When Cu2TiAl (Fm-3m) (averaged over orientations, single crystal with fully diffuse surfaces) is calculated with PBEsol + a Boltzmann size-effect model (remark: not checked against measurements; its bulk resistivity comes from a calculation that missed its lab check), the electrical resistivity at T = 295 K for a square cross-section interconnect line with 5 nm width is 38.7 micro-ohm cm, the electrical resistivity at T = 295 K for a square cross-section interconnect line with 10 nm width is 27.0 micro-ohm cm, the electrical resistivity at T = 295 K for a square cross-section interconnect line with 20 nm width is 21.3 micro-ohm cm and the electrical resistivity at T = 295 K for a square cross-section interconnect line with 50 nm width is 18.1 micro-ohm cm.

When the S impurity in the bcc-Mo Σ3(110) twist GB (one solute atom per 0.84 nm²) is calculated with DFT (r2SCAN) (remark: only its sign was checked against measurements), the Rice-Wang embrittlement energy per solute atom, signed negative for embrittlers and positive for cohesion enhancers, solute at its lowest-energy site on either fracture surface is -3.99 eV and the ΔW$_{sep}$ (solute at its lowest-energy fracture-surface site) is -0.76 J/m².

When amorphous indium-gallium oxide with a cation ratio of In:Ga = 2:1 is calculated with DFT (r2SCAN) (remark: a learned potential made the glass), the 4-fold coordinated In fraction is 3 %, the 5-fold coordinated In fraction is 33 %, the 6-fold coordinated In fraction is 60 % and the 7-fold coordinated In fraction is 5 %.

We ran RPBE//rev-vdW-DF2 on CdI2-type I$_2$V (remark: not checked against measurements; open d shells are described poorly without a U) and found that its ΔH$_f$ (from solid V and I₂ gas) is -0.52 eV/atom.